At the r2SCAN+U level, orthorhombic VCaO₃ shows a bulk modulus of 186 GPa.
At the r2SCAN meta-GGA level, the (111) surface of TiMoAl6 (space group P4/mmm) shows a surface energy of 1.7 J/m².
According to r2SCAN+rVV10, ZrAl₂S₅ (space group P2₁/m, No. 11) has a net magnetic moment of 0.0 μB per atom.
According to r2SCAN meta-GGA, Mg₄Y₂C₃Se (space group P2₁/m, No. 11) has a volume of 18 Å³ per atom.
According to r2SCAN meta-GGA, Mn4N3 (space group C2/c) has a formation energy of -0.5 eV per atom.
At the HSE06 hybrid DFT level, SnAuCs₂ (space group I-4c2, No. 120) shows a calculated least direct gap of 1.34 eV and a calculated band gap with spin-orbit coupling of 1.26 eV.
At the HSE06 hybrid DFT level, BeZnSiO₄ (space group R3, No. 146) shows a volume of 10 Å³ per atom.
At the r2SCAN meta-GGA level, Al₂Au₂FeLi (space group P-3m1, No. 164) shows a net magnetic moment of 0.0 μB per atom.
According to r2SCAN+rVV10, zincblende BAs has a net magnetic moment of 0.0 μB per atom.
According to r2SCAN meta-GGA, Ti2Co2NiCuInGa (space group Pmm2) has a formation energy of -0.4 eV per atom.
According to r2SCAN+U, CuO2 (space group Pnnm) has a density of 5.36 g/cm³ and an energy above competing phases of 154 meV/atom.
According to r2SCAN meta-GGA, Al₃HfSi (space group P4/nmm, No. 129) has a volume of 17 Å³ per atom.
At the r2SCAN+rVV10 level, SrSnSb2 (space group P212121) shows a bulk modulus of 31 GPa.
At the r2SCAN+U level, CoCsO₂ (space group Fdd2, No. 43) shows a volume of 18 Å³ per atom.
According to r2SCAN+rVV10, Co₄Mo₃MgGe₄ (space group I-42m, No. 121) has a net magnetic moment of 0.0 μB per atom.
At the HSE06 hybrid DFT level, Al₄SiO₈ (space group P2₁/c, No. 14) shows a Young's modulus in HSE06 of 420 GPa, a shear modulus in HSE06 of 170 GPa and a bulk modulus of 263 GPa. Experiment gives Al4SiO8 (mullite, Pbam) a bulk modulus of 166.5 GPa (single crystal, 298 K, derived from single-crystal elastic constants, resonant ultrasound spectroscopy).
At the r2SCAN+rVV10 level, CuTaF8 (space group P21/m) shows a net magnetic moment of 0.0 μB per atom.
According to PET-MAD, harmonic, on a structure that the potential relaxed and DFT didn't, Hf₂NiO₆ (space group P321, No. 150) has a lowest optical phonon at Γ (negative if imaginary) by a learned potential of 81 cm⁻¹, a highest phonon at Γ without the LO shift by a learned potential of 761 cm⁻¹, a lowest phonon among the waves that double the cell (negative if imaginary) by a learned potential of 55 cm⁻¹, a most imaginary phonon (negative, or 0 if there is none) by a learned potential of 0 cm⁻¹, a top of the phonon spectrum by a learned potential of 783 cm⁻¹ and a mean phonon frequency by a learned potential of 380 cm⁻¹.
According to r2SCAN meta-GGA, Al₃ZnO₅ (space group P2₁/m, No. 11) has a net magnetic moment of 0.0 μB per atom.
According to r2SCAN+U, Mo₃KO₈ (space group C2/c, No. 15) has a density of 3.64 g/cm³ and an energy above competing phases of 6 meV/atom.
According to r2SCAN meta-GGA, Cu13CrGe3S16 (space group P-43n) has a formation energy of -0.4 eV per atom.
At the r2SCAN+rVV10 level, the (2-1-13) surface of Co2FeNb3Te6 (space group P31m) (remark: may be polar) shows a surface energy of 0.9 J/m².
At the r2SCAN meta-GGA level, Ti₃N₂ (11-20) (space group R-3c, No. 167) shows a surface energy of 2.7 J/m².
According to r2SCAN+rVV10, ScAlCO (space group R-3m) has a density of 3.60 g/cm³, an energy above competing phases of 14 meV/atom and a cohesive energy of 6.57 eV/atom.